DFT results

Within r2SCAN on r2SCAN+rVV10 geometries, a Cl atom (bonded to Ir of the surface) of reacted WOCl4 (split into Cl3OW (on Ir and O) and Cl (on Ir)) on Ir(111) with a quarter monolayer of O adsorbed at fcc hollows in a (2×2) pattern (at a coverage of 0.98/nm²) (remark: other products may be lower) is found to have an initial-state Bader charge of Cl (no core hole) of -0.38 e, a Bader atomic charge q(Cl) in the core-hole final state, hole charge counted of 0.06 e and a change in adsorbate Bader electron population from the ground state to the core-hole state (overestimates electron transfer) of 0.64.
Within r2SCAN on r2SCAN+rVV10 geometries, a Cl atom (bonded to B) of intact adsorbed BCl3 on HfO2(001) (monoclinic, clean surface) (at a coverage of 0.95/nm²) (remark: the surface is metastable, as it has a lower form; at best metastable, as a reacted form is lower; a bond of the surface opens) is found to have an initial-state Bader charge of Cl (no core hole) of -0.70 e, a Bader atomic charge q(Cl) in the core-hole final state, hole charge counted of 0.06 e and a change in adsorbate Bader electron population from the ground state to the core-hole state (overestimates electron transfer) of 0.17.